formula & symmetry & case & theory & result \\
\hline
strontium tin germanide Sr5SnGe2 & #140 & Sn-119 Mossbauer data & DFT (r2SCAN) & isomer shift against CaSnO3 or SnO2 (Sn) 1.84 mm/s; quadrupole splitting (Sn) 0.11 mm/s; field gradient Vzz (Sn) -1.38 ×10²¹ V/m²; field gradient's asymmetry (Sn) 0.00 \\
Cu5PS4Cl2 & Amm2 & - & DFT (r2SCAN) & electrons per atom (filled shells, Cu 3d) 9.8; band centre from the valence band top (filled shells, Cu 3d) -1.67 eV; electrons per atom (filled shells, P 3p) 2.9; electrons per atom (filled shells, S 3p) 4.6; band centre from the valence band top (filled shells, S 3p) -4.72 eV; electrons per atom (filled shells, Cl 3p) 5.6 \\
C6H18N8O6S2 & P-1 & - & r2SCAN+rVV10 & electron effective mass 2.40 m_e \\
chromium vanadium oxide CrVO3 & #1 & - & r2SCAN+U shifted to the HSE06 gap & computed onset above band gap 0.05 eV; onset of direct absorption at 10 per μm 3.06 eV; direct absorption at 589 nm 0.00 per μm; efficiency of an ideal solar cell 0.5 μm thick by direct absorption 9.5 % \\
CaAu8Al4 intermetallic & #139 & - & DFT (r2SCAN) & quadrupole coupling size (Al) 4.01 MHz; highest NQR line (Al) 1.16 MHz \\
Mg15In intermetallic & #187 & - & DFT (r2SCAN) & electrons per atom (filled shells, In 5s) 1.7; band centre from the Fermi level (filled shells, In 5s) -5.72 eV; electrons per atom (filled shells, In 5p) 3.7; band centre from the Fermi level (filled shells, In 5p) -2.77 eV \\
titanium tin selenide Ti4SnSe8 & #166 & - & DFT (r2SCAN) & plasma frequency 1.43 eV; rms Fermi velocity 1.94 ×10⁵ m/s; resistivity times mean free path 51.2 ×10⁻¹⁶ Ω m²; lowest plasma frequency 0.66 eV; highest plasma frequency 1.69 eV; resistivity times mean free path along best axis 36.9 ×10⁻¹⁶ Ω m² \\
Sm2(SeO3)3 & P-1 & - & DFT (r2SCAN) & electrons per atom (filled shells, Sm 5d) 1.1; band centre from the valence band top (filled shells, Sm 5d) -3.28 eV; electrons per atom (filled shells, Se 4p) 2.1; band centre from the valence band top (filled shells, Se 4p) -4.73 eV; electrons per atom (filled shells, O 2p) 4.9; band centre from the valence band top (filled shells, O 2p) -2.50 eV \\